DFT results

formula  symmetry  case  observed  method  remark  result
VO$_2$ (vanadium dioxide)  Fm$\bar{3}$m, no. 225  under an applied pressure of 6 GPa  VO2 (low-temperature phase, P21/c) at ambient pressure: highest zone-centre phonon = 710 cm⁻¹ (infrared-active, E perpendicular to a_m, infrared spectroscopy)  PBEsol  without LO-TO splitting  top optical phonon 583 cm-1
Sn$_2$GeSiO$_6$  R3, no. 146  -  -  PBEsol  -  calculated smallest direct gap 3.045 eV
Sc$_2$InN$_3$  Immm, no. 71  [100] axis strained uniaxially by -1.2%  -  LDA  -  energy relative to the unstrained cell 1.965 meV/atom; uniaxial stress, positive in tension -4.651 GPa
GeSi3  Cm  -  -  PBE+rVV10L  -  calculated smallest direct gap 0.640 eV
MgZn2Se3  Imm2  +3% uniaxial strain along [001]  -  GLLB-SC  -  mean electron mass 0.16 m_e
Pt$_2$GeSi  P2$_1$/m, no. 11  -  -  PBEsol  doubtful: it includes the strain energy of another functional's geometry  energy of formation -0.61 eV/atom
AlB3N4  Pmm2  at 1.5 GPa  -  GFN1-xTB (tight binding)  doubtful: it relaxed to a cell whose proportions differ from the given one's by over 8%  calculated smallest direct gap 1.280 eV
Pb$_2$Ag$_2$CTe  P$\bar{6}$m2, no. 187  -  -  PET-OMat-S (machine-learned potential)  -  volume 24.8 Å³/atom
CdSnO3  C2/m  -3% biaxial strain in the (001) plane, other dimensions held  -  r²SCAN  -  mean electron mass 0.22 m_e
CaTiMoO6  P312  +2% uniaxial strain along [0001], other dimensions held  -  PET-MAD-S 1.6 (machine-learned potential)  -  energy relative to the unstrained cell 1.695 meV/atom; uniaxial stress, positive in tension 2.098 GPa
WN  P63/mmc  -  -  r²SCAN  -  density of states within about 0.2 eV of the Fermi level 0.285 states/eV per atom
Pb2HfSnO6  P4/mmm  -  -  r²SCAN  doubtful: it includes the strain energy of another functional's geometry  energy of formation -2.24 eV/atom